First-principles data

1. RhPdZnGa(110) surface (space group F-43m), 17.0 Å film: vdW-DF3-opt1 work function 5.08 eV
2. α-elemental chromium(311) surface, 4.7 Å film: DFT-PBEsol (remark: doubtful) mean distance to the nearest neighbour 2.303 Å, distance between the film's outermost nuclei 4.002 Å, shortest distance between two atoms 2.293 Å
3. vanadyl molybdate (space group P4/n), substitutional tantalum impurity at the molybdenum site, 1 in 4: OFR2 (remark: doubtful: it includes the strain energy of another functional's geometry) substitution energy -2.41 eV
4. Ga5P2As2Sb (space group C2), Se substituting for As, 1 in 6: DFT-HSE06 calculated widest gap near the Fermi level 1.416 eV, calculated gap between filled and empty levels 0.000 eV
5. ZrPdIn2(001) surface (space group Cmcm), 13.9 Å film: DFT-HSE06 calculated band gap 0.00 eV
6. HfPt2S2Se4 (space group P3m1), P substituting for S (next to 3 Hf), 1 in 8: DFT-r2SCAN calculated widest gap near the Fermi level 0.419 eV, calculated gap between filled and empty levels 0.000 eV
7. Ti2InGa (space group P4/mmm), substitutional hafnium impurity at the titanium site, 1 in 16: DFT-HSE06 density of states within about 0.4 eV of the Fermi level 0.480 states/eV per atom
8. YFeF6(001) surface (space group Fm-3m), 8.2 Å film: LDA+U net moment 0.62 μB/atom
9. Ti2In (space group Cmcm): DFT-PBEsol density of states within about 0.2 eV of the Fermi level 1.040 states/eV per atom
10. lime (CaO), substitutional strontium impurity at the calcium site, 1 in 27: vdW-DF-cx (remark: doubtful: it includes the strain energy of another functional's geometry) substitution energy 0.80 eV
11. La2PdAu3Ge4 (space group P4mm), substitutional platinum impurity at the gold site (5-fold site), 1 in 12: DFT-PBEsol substitution energy -1.05 eV
12. Sb6Se2Te7 (space group Cm): r2SCAN+D3(BJ) (remark: doubtful: the gap is so narrow that the bands may be inverted) mean electron mass 0.14 m_e
13. MgZn2 (space group C2/c), (001) surface, 9.7 Å film: DFT-r2SCAN work function 3.80 eV
14. Ba3Al2Ge4(010) surface (space group C2/m), 6.5 Å film: DFT-r2SCAN (remark: doubtful: it includes the strain energy of another functional's geometry) surface energy 0.76 J/m2
15. KLaCdF6 (space group P-6): DFT-HSE06 volume 14.3 Å³/atom
16. TaNb5Ir2 (space group P-4m2), neutral niobium vacancy (site 1 of 2), 32-atom cell, from the pure elements: r2SCAN+SOC (remark: doubtful: it includes the strain energy of another functional's geometry) defect formation energy 3.32 eV
17. Sc2FeCo3 (space group R-3m), substitutional gold impurity at the iron site, 1 in 4: DFT-r2SCAN substitution energy 0.07 eV
18. BaCuTeO6(11-20) surface (space group P312), 5.1 Å film: DFT-r2SCAN mean distance to the nearest neighbour 1.901 Å, distance between the film's outermost nuclei 4.120 Å, shortest distance between two atoms 1.728 Å
19. A15 Cr3Ir, substitutional bismuth impurity at the iridium site, 1 in 8: DFT-r2SCAN lattice constant a 4.646 Å, mean distance from the doped site to its 12 nearest neighbours 2.709 Å, change in volume per atom 2.292 %
20. BaIrGa2 (space group P63/mmc): SevenNet-l3i5 (machine-learned potential) (remark: without LO-TO splitting) top optical phonon 175 cm-1
21. V3WAl2C2 (space group P3m1), (11-20) surface, 5.8 Å film: DFT-PBEsol density of states within about 0.2 eV of the Fermi level 0.759 states/eV per atom
22. CrRh (space group P4/mmm), substitutional cobalt impurity at the rhodium site, 1 in 16: DFT-HSE06 density of states within about 0.4 eV of the Fermi level 0.494 states/eV per atom
23. δ′-Ti2N (space group I41/amd): HISS density of states within about 0.4 eV of the Fermi level 0.288 states/eV per atom
24. CaZnGa3(100) surface (space group I4mm), 8.3 Å film: DFT-PBEsol calculated band gap 0.00 eV
25. Y2MnPt3Si4 (space group P-4m2): HSE12s density of states within about 0.4 eV of the Fermi level 0.397 states/eV per atom
26. ZrTi2Nb2N5 (space group I4mm), (110) surface, 4.4 Å film: r2SCAN+D3(BJ) work function 2.64 eV
27. NbMoS2Se2 (space group C2/m), sheet, 2 layers: DFT (LDA) calculated band gap 0.00 eV
28. Mg2Pd2Ga3 (space group C2/m): WC (remark: doubtful: it includes the strain energy of another functional's geometry) energy of formation -0.54 eV/atom
29. BaAg3Sn(100) surface (space group I4mm), 9.9 Å film: DFT-HSE06 density of states within about 0.2 eV of the Fermi level 0.470 states/eV per atom
30. Ti3IrO (space group I4/mcm), neutral H interstitial, 30-atom cell: DFT-r2SCAN density of states within about 0.4 eV of the Fermi level 0.752 states/eV per atom
31. Sr2Pd4Ge3Si (space group P-4m2), Cu substituting for Pd (site 3 of 3), 1 in 16: DFT-r2SCAN lattice constant a 4.346 Å, lattice constant c 10.26 Å, mean distance from the doped site to its 5 nearest neighbours 2.437 Å, change in volume per atom -0.577 %
32. LaY3HfZr3O14 (space group R-3m): LAK (remark: doubtful: it includes the strain energy of another functional's geometry) energy of mixing from LaY3Hf4O14 and LaY3Zr4O14 in the R-3m structure -0.339 meV/atom